* C₁₂H₈Hg₂I₄N₆ (111̄) in #2, I (out of HgNI) termination above Hg (out of HgNI), I, H (out of CH₃), CH₂ (out of CH₃) and 2 C, from the bulk band edges: HSE ionization potential 6.41 eV
* LaAlO₃ in #167, interstitial silicon diffusion, rhombohedral, charge state +4: HSE (remark: r2SCAN's barrier changed by +0.31 eV from the smaller supercell to the larger, so it may not be converged in the cell's size) migration barrier (in all three dimensions) 0.98 eV
* Ga7Se10 in R32, N on Se's site, site 18f at 0.06 0.86 0.13, in the growth that favours it most: r2SCAN+rVV10 with HSE06 band edges formation energy with Fermi level at valence band top (charge +1) 1.53 eV, formation energy with Fermi level at valence band top (charge 0) 2.11 eV, formation energy with Fermi level at valence band top (charge -1) 2.73 eV
* CdₓGe₁₋ₓSe (x = 0.864) in #186, substitutionally disordered alloy: r2SCAN+rVV10 energy of formation -0.60 eV per atom